Simulation summary

Formula & Symmetry & System & Functional & Remark & Result \\
\hline
NiGe2 & Cmce & interstitial Be & r2SCAN & with one Ni atom pushed out of its site & volume that one added Be atom takes up 12.2 Å³ \\
Cd5ZnO6 & C2/m & interstitial Be & r2SCAN & - & volume that one added Be atom takes up 17.5 Å³; change of the cell's net moment with one Be atom added 0.00 μB \\
Pt7Au & Fm-3m & interstitial Be & r2SCAN & - & volume that one added Be atom takes up 10.9 Å³; change of the cell's net moment with one Be atom added 9.7 μB \\
ordered Ba$_{0.5}$Sr$_{0.5}$O & R-3m & interstitial Be atom (Be$_{i}$) & r2SCAN & - & volume that one added Be atom takes up 3.6 Å³; change of the cell's net moment with one Be atom added 0.00 μB \\